First-principles data

* Rh3ReAs4 (Pm): HSE06 calculated energy band gap 0.0 eV